Calculated properties

* O16V13 (I-43m, no. 217): DFT-r2SCAN B0 178 GPa
* TiAlB4 (P6/mmm): DFT-r2SCAN net magnetic moment μ 0.00 μB/atom